First-principles data

| Formula | System | Theory | Remark | Result |
|---|---|---|---|---|
| outward migration of fluorine at Ru(101̄0) | 1.4 F/nm², most stable site at 2.15–4.3 Å depth → most stable site at depth ≤ 2.15 Å | RPBE + harmonic transition-state theory on rescaled rev-vdW-DF2 geometries and vibrations | not checked against measurements | log₁₀(k/s⁻¹) at 200 °C 4.0; log₁₀(k/s⁻¹) at 300 °C 5.5; log₁₀(k/s⁻¹) at 400 °C 6.6 |
| Ir(CH₂CHCH₂)₃* + O* → Ir(CH₂CHCH₂)₂(CH₂CHCH)* + OH* on Ir(111) (5.0 O/nm² precoverage) | A = 1.61 nm² | rev-vdW-DF2 | this method missed its lab check on clean surfaces' barriers; the barrier may be too high, as the path starts above the reactants' lowest state | reaction barrier referenced to the separately adsorbed reactants 1.19 eV |
| amorphous Ga-Zn mixed oxide with a molar Ga-to-Zn ratio of 1:1 | 12 O atoms (those within 4 Å of the defect) at an O vacancy holding one H (charge -1; as H on metal; the missing O was bonded to 2 Ga and 1 Zn; nearest metals Zn at 1.7 Å, Ga at 1.9 Å, Zn at 2.5 Å, Zn at 3.0 Å and Ga at 3.1 Å) | r2SCAN | not checked against measurements; a learned potential made the glass; metals trap two of the electrons; includes a lasting rearrangement of the glass; without the cell's charged background, about 0.2 eV higher per unit of positive charge | average initial-state O 1s BE shift vs. the same atoms in the defect-free cell -0.05 eV |
| hydroxylated α-cristobalite SiO₂(101) (single silanols, 4.9 OH/nm²) | band of the antisymmetric C-H stretch of CH3 bonded to O (6 modes per cell) at the reacting site after the step O-H* + Si(nPr)(OMe)3 → O-Si(OMe)3* + C3H8, simulation cell of 1.6 nm² | PBEsol | the product may have lower forms | d_avg of the bonds involved in the stretching mode 1.102 Å |
| baddeleyite-type HfO₂ | sulfur on the oxygen site paired with an interstitial copper atom, lowest-energy structure taken separately for each charge | DD-r2SCAN | not checked against measurements | relaxation volume (charge state -1, electron reservoir at the VBM) 23.8 Å^3; relaxation volume (charge state -1, electron reservoir at the CBM) 22.6 Å^3; change in formation energy per unit tensile biaxial strain in the (001) plane for charge state -1 with the Fermi level at the valence band maximum -265 meV/%; ∂E_form/∂ε for [100] uniaxial loading with free lateral relaxation, tensile strain positive, charge -1, Fermi energy at the VBM -234 meV/% |
| interstitial C near the interface of nitrided SiO2 on the polar faces of 4H-SiC | 0.4 Å into the 4H-SiC from interface 1, the Si face, (0001), of 4H-SiC against nitrided SiO2, bonded to 4 Si at charge +2, bonded to 4 Si at charge -2, Fermi level at the VBM of 4H-SiC, against graphite | HISS | one site in one model; the defect moves or rebonds away from this site; not checked against measurements | defect formation energy in charge state +1 3.46 eV; defect formation energy in charge state 0 5.01 eV; defect formation energy in charge state -1 7.58 eV; defect formation energy in charge state -2 10.82 eV |
| Hf-O bond breaking in the cluster Hf(OH)₃-OTi(OH)₃, modelling doped or mixed HfO₂, by H₂O₂ in aqueous solution, the O-O bond of H₂O₂ kept intact | plus 3 explicit H2O, etchant conc. 1 M, route beginning with attachment of the incoming group to the metal | ωB97M-V/SMD//B3LYP-D4 | this method missed its lab check; includes the metal's uptake of water; the metal may hold too few waters; forms with a further bridge, which can be much lower, were left out | electronic energy of INT3 with respect to the isolated reactants, target bond still intact and a new group other than water coordinated to the metal -134.1 kJ mol⁻¹; E_elec rel. to isolated reactants (TS4, Hf-O breaking) -87.0 kJ mol⁻¹; electronic energy of the post-reactive complex measured from the reactants at infinite separation -117.4 kJ mol⁻¹ |
| a-In–Ga–Zn–O with cation ratio In:Ga:Zn = 2:1:2 | 91 O atoms, quenched, defect-free, sample ID 7 | HSE06 on r2SCAN geometries | such values missed their lab check; a learned potential made the glass | absolute oxygen-17 quadrupolar coupling C_Q averaged over all oxygen atoms 3.39 MHz; mean absolute value of C_Q (e²qQ/h) for ¹⁷O at the 31 sites bound to 3 metal centres 4.72 MHz; mean absolute value of C_Q (e²qQ/h) for ¹⁷O at the 60 sites bound to 4 metal centres 2.70 MHz |